Q: What does DFT (LDA) give for Cs4Na2Li2TeSe3 (Fmm2)?
A: The calculated electronic band gap is 2.25 eV.

Q: What does DFT-HSE06 give for Pd-site Ag in tetragonal Ti<sub>2</sub>Pd<sub>2</sub>Ni<sub>2</sub>InAl (P-4m2) (site fraction 1/8) (remark: doubtful: it includes the strain energy of another functional's geometry)?
A: The substitution energy E<sub>sub</sub> is 1.75 eV.

Q: What does PET-OMAD-S (machine-learned potential) give for cubic Nb<sub>4</sub>SnSe<sub>8</sub> (F-43m)?
A: The longitudinal acoustic velocity (polycrystalline average) is 3.701 km s⁻¹, the polycrystalline transverse sound velocity is 1.705 km s⁻¹ and the Debye temperature Θ<sub>D</sub> from the average sound velocity is 202.8 K.

Q: What does DFT-HSE06 give for the (110) monoclinic In<sub>3</sub>Se<sub>2</sub>S<sub>2</sub> surface (C2/m) (t<sub>film</sub> = 11.1 Å) (remark: doubtful: it includes the strain energy of another functional's geometry)?
A: The surface energy per unit area is 0.34 J/m2.

Q: What does DFT-HSE06 give for a neutral Ir-on-Rh antisite in IrRh (Pmmn) (32-atom cell, Ir-rich) (remark: doubtful: it includes the strain energy of another functional's geometry)?
A: The formation energy is -0.04 eV.

Q: What does DFT-HSE06 give for a neutral Ag antisite on the Au site in cubic CaYAuAg (F-43m) (supercell size: 32 atoms, reference: pure elements) (remark: doubtful: it includes the strain energy of another functional's geometry)?
A: The formation energy is 1.09 eV.

Task: estimate the r2SCAN-L result for a neutral vacancy on the Co sublattice in tetragonal MgCoB (P4/nmm) (supercell size: 24 atoms, reference: pure elements) (remark: doubtful: it includes the strain energy of another functional's geometry).
Answer: formation energy 2.40 eV

Task: estimate the HISS result for the (010) orthorhombic GdSi surface (Pnma) (t<sub>film</sub> = 3.8 Å).
Answer: maximum local spin moment 7.102 μ_B

Task: estimate the DFT-PBEsol result for the (110) tetragonal Mn<sub>2</sub>AlSi surface (P4/mmm) (t<sub>film</sub> = 4.1 Å).
Answer: electronic density of states near the Fermi level (within about 0.2 eV) 0.633 states/eV per atom, spin polarization around the Fermi energy -20.56 % and maximum local spin moment 2.443 μ_B

Q: What does DFT-PBEsol give for the (11-20) trigonal LiBaInCl<sub>6</sub> surface (P312) (t<sub>film</sub> = 9.9 Å)?
A: The electron affinity χ is 4.15 eV.

Task: estimate the DFT-HSE06 result for a (001)-oriented film of Ir<sub>2</sub>NiGe<sub>4</sub> (about 11 Å thick, orientation given in the ordered crystal's axes, with cobalt in place of the outermost iridium).
Answer: calculated electronic band gap 0.00 eV

Task: estimate the DFT-HSE06 result for In-site Cd (next to 4 As) in rhombohedral In<sub>3</sub>Ga<sub>4</sub>P<sub>3</sub>As<sub>4</sub> (R3m) (site fraction 1/9) (remark: doubtful: it includes the strain energy of another functional's geometry).
Answer: substitution energy E<sub>sub</sub> 0.92 eV

Q: What does DFT (LDA) give for N substituting for B (site 2 of 3) in HfFeB4 (Cmmm) (1 in 16)?
A: The electronic density of states near the Fermi level (within about 0.4 eV) is 0.380 states/eV per atom.

Q: What does DFT-PBEsol give for a neutral H interstitial defect in trigonal BaScIrO<sub>6</sub> (P312) (supercell size: 27 atoms, reference: pure elements) (remark: doubtful: the cell isn't fully relaxed)?
A: The formation energy is -1.56 eV.

Q: What does DFT-r2SCAN give for the (110) tetragonal Hf<sub>3</sub>Fe<sub>2</sub>Cu surface (P4/mmm) (t<sub>film</sub> = 8.7 Å)?
A: The surface energy per unit area is 2.14 J/m2.

Task: estimate the DFT-PBEsol result for tetragonal Hf<sub>3</sub>Cu (P4/mmm).
Answer: average volume per atom 18.9 Å³ per atom